InGaZnO4 [P2/m], Zn on In's site, Ga and Zn ordered in rows, charge -1, on the In site with 6 O at 2.15 to 2.21 Å, atom: O with 1 Ga at 1.91 Å, 2 In at 2.18 to 2.20 Å and 1 Zn at 2.22 Å, 2.2 Å from the defect; r²SCAN; ground-state q_Bader(O): -1.30 e; defect-induced change in the Bader charge on oxygen: 0.00 e
monoclinic HfO2 [P21/c], C on O's site next to a vacancy of O, charge -2, on the O site with 4 Hf at 2.14 to 2.25 Å; r²SCAN; Bader effective charge of an individual O atom at a distance of 3.9 Å from the defect center: -1.37 e; Bader effective charge of an individual O atom at a distance of 4.0 Å from the defect center: -1.36 e; Bader effective charge of an individual O atom at a distance of 4.7 Å from the defect center: -1.30 e; Bader effective charge of an individual O atom at a distance of 5.3 Å from the defect center: -1.30 e
added oxygen atom in amorphous Mo₂C, in one cell, at the most stable site, with nearby atoms Mo 2.06, Mo 2.08, Mo 2.16, Mo 2.21, Mo 2.37 Å away; r²SCAN (remark: a learned potential made the glass); Bader charge on O: -1.21 e; partial atomic volume Ω_O (rough estimate): 4.7 Å³; largest displacement magnitude among host atoms (on Mo): 0.88 angstrom
alpha-Al₂O₃, Hᵢ-Mg(Al) complex, charge 0, atom: O with 1 H at 1.00 Å, 3 Al at 1.90 to 2.16 Å and 1 Mg at 2.22 Å, 1.0 Å from the defect; r²SCAN; ground-state q_Bader(O): -1.55 e; defect-induced change in the Bader charge on oxygen: 0.12 e
quartz (SiO₂) [P3₂21], Oᵢ-Hf(Si) complex, charge 0, atom: O with 1 O at 1.54 Å, 1 Hf at 2.05 Å and 1 Si at 2.08 Å, part of the defect; r²SCAN; ground-state q_Bader(O): -0.65 e; defect-induced change in the Bader charge on oxygen: 0.97 e
H/Si₀.₅Ge₀.₅(100)-(2×1) with two H per dimer, one on each atom, O atom (in ClMoO2; bonded to Mo; one of 2 alike) of the adsorbed product of the step Si-H* + MoO2Cl2 → Si-MoO2Cl* + HCl, 0.82 nm⁻² coverage; r²SCAN on r²SCAN+rVV10 geometries (remark: one random arrangement of the alloy; the product may have lower forms; less sure, as electrons probably drifted into a level that the hole pulls down); Bader charge on core-ionised O, counting the hole's positive charge: -0.57 e; ΔN_Bader of the adsorbate (core-hole state minus ground state, overestimates charge transfer): 0.63
(2×1)-reconstructed Si(100) surface with each dimer atom capped by one Cl, O atom (in C2HF3O2; bonded to H and C) of reacted CF3COOH (inserted into a surface Si-Si bond), 0.85 nm⁻² coverage; r²SCAN on r²SCAN+rVV10 geometries (remark: other products may be lower); Bader atomic charge q(O) in the electronic ground state: -1.22 e; Bader charge on core-ionised O, counting the hole's positive charge: -0.76 e; ΔN_Bader of the adsorbate (core-hole state minus ground state, overestimates charge transfer): 0.26
MIM structure with a monoclinic HfO₂(010) dielectric, TiN(001) electrodes and 3.7 × 10¹⁴ cm⁻² of excess O, O atom (bonded to 2 Hf at 2.08 to 2.14 Å and 1 Ti at 2.08 Å; 2.5 Å from the defect's centre; 2.0 Å into the monoclinic HfO2(010) from the electrode's outer plane) at an O vacancy (2.0 Å into the monoclinic HfO2(010) from the electrode's outer plane) in a stack; r²SCAN (remark: one small model of the interface; a lower structure may be missing); net atomic charge of O from Bader analysis of the ground state: -1.34 e; number of extra electrons on the core-ionised atom in bands within approximately 1 eV of the Fermi level: 0.00